DFT results

[HSE06 on r2SCAN geometries] In-Zn-O in the amorphous phase (In:Zn at. ratio 1:5), O atom (bonded to 1 In and 3 Zn at 1.99 to 2.08 Å), defect-free quenched configuration #1 (remark: such values missed their lab check; a learned potential made the glass): ¹⁷O C_Q = -2.91 MHz
[r2SCAN+rVV10] β-Si3N4(0001) surface with 6.0 OH groups and 6.0 NH groups per nm², etch step (*N)2(*NH)SiF + HF(g) → (*N)2SiF2···*NH2 (HF adding across the Si-N back bond (to *NH), with a neighbouring group of the surface as the proton's relay), A_cell = 1.50 nm² (remark: one edge is a state of the slab's back; the surface is metastable, as it has a lower form): energy of the highest occupied state of the initial slab, referenced to vacuum = -6.57 eV, E_LUMO − E_vac of the slab before reaction = -1.95 eV
[r2SCAN with semicore states] a-In–Ga–Zn–O with cation ratio In:Ga:Zn = 2:2:1, O atom (bonded to 4 In at 2.09 to 2.39 Å), defect-free quenched configuration #7 (remark: such values missed their lab check; a learned potential made the glass): ¹⁷O C_Q = -1.06 MHz
[transition-state theory with Eckart tunneling on r2SCAN-D4//ωB97X-D3(BJ)] the gas-phase abstraction MoF5 + H → MoF4 + HF (remark: not checked against measurements): log₁₀[k∞(100 °C)/(cm³ molec⁻¹ s⁻¹)] = -13.7, log₁₀[k∞(200 °C)/(cm³ molec⁻¹ s⁻¹)] = -13.1, log₁₀[k∞(300 °C)/(cm³ molec⁻¹ s⁻¹)] = -12.7, log₁₀[k∞(400 °C)/(cm³ molec⁻¹ s⁻¹)] = -12.5
[PBEsol ΔSCF on r2SCAN+rVV10 geometries] Mo(110) (clean surface), Cl atom (in Cl3Hf; bonded to Hf) of the adsorbed product of the step HfCl4 → HfCl3* + Cl*, surface concentration Γ = 0.89 nm⁻² (remark: its lab check passed, but had no case like this; the product may have lower forms; a charge-transfer final state, so the main line may lie higher): Cl 2p3/2 core-level binding energy (CLBE, Fermi-level reference, aligned to one measured peak) = 198.85 eV
[transition-state theory on r2SCAN+rVV10] SiOCH model surface of methylated a-SiO2 (2.8 Si-CH3/nm², 1.4 OH/nm²), reaction C5HF6O2* + H2 → Hhfac + H* at a full inhibitor layer of hexafluoroacetylacetone (enol) (bound by Hhfac + OH* → C5HO2F6* + H2O; 0.7 per nm²), surface cell area 1.45 nm², p = 10 Pa (remark: this method missed its lab check on layers' densities and losses; one patch of a glass that a learned potential made; the slab may have a lower form): Arrhenius parameter Ea for the rate constant from the adsorbed state at 250 °C = 1.71 eV, log10 of the pre-exponential factor for the reaction from the adsorbed state in s⁻¹ at 250 °C = 8.8, log10(k/s⁻¹) from the adsorbed state at 250 °C = -7.7, log10 of the rate constant of the reverse reaction in s⁻¹ at 250 °C = 0.2, Arrhenius desorption energy E_des of the gaseous product, T = 250 °C = 0.50 eV, lg(A/s⁻¹), desorption of the gaseous product, T = 250 °C = 17.8
[rev-vdW-DF2] W-substitutional Hf in freestanding ML 2H-WS2 (remark: such values missed their lab check): ε(0/-1) − Ev = 0.64 eV, Ec − ε(0/-1) = 1.22 eV, vacuum-referenced (0/-1) charge transition level = -5.29 eV, ε(-1/-2) − Ev = 1.68 eV, Ec − ε(-1/-2) = 0.19 eV, vacuum-referenced (-1/-2) charge transition level = -4.25 eV
[DFT-r2SCAN] HfSi (Pnma), off-center Cl on Si's site (remark: not checked against measurements): formation energy above that of the most favorable Cl site, at the Hf-rich extreme where the formation energy of a native defect falls to zero = 0.00 eV, formation energy above that of the most favorable Cl site, at the Si-rich extreme where the formation energy of a native defect falls to zero = 1.70 eV, relative formation energy of Cl (most stable site = 0) at chemical potentials midway between the two limits = 0.00 eV